First-principles data

Q: What does LAK on r2SCAN geometries give for a Ga atom (bonded to 4 O; to 5 O without the defect; 3.45 Å from the defect) at interstitial H (charge -1; as H on metal; nearest metals In at 1.8 Å, Ga at 2.1 Å, Ga at 2.6 Å, Ga at 2.8 Å and Ga at 2.8 Å) in InGaZnO4 quenched into the amorphous state at 3 K ps⁻¹ (remark: such values missed their lab check; a learned potential made the glass; usually not the lowest form at this charge; includes a lasting rearrangement of the glass)?
A: The quadrupole coupling C_Q of ⁷¹Ga is -20.0 MHz.